Calculations on tetragonal Be$_2$TeSe (P$\bar{4}$m2) with DFT (r2SCAN) yield a second-order elastic constant C$_{11}$ of 140 GPa, a second-order elastic constant C$_{12}$ of 19.4 GPa, a second-order elastic constant C$_{13}$ of 44.0 GPa, a second-order elastic constant C$_{33}$ of 115 GPa, a second-order elastic constant C$_{44}$ of 59.5 GPa and a second-order elastic constant C$_{66}$ of 35.8 GPa.
With r2SCAN+U+rVV10, we obtain for trigonal KSrCrBr$_6$ (P$\bar{3}$1c) a m$_e$* in the ab plane of 21 m_0 and an electron mass parallel to the c-axis of 18 m_0.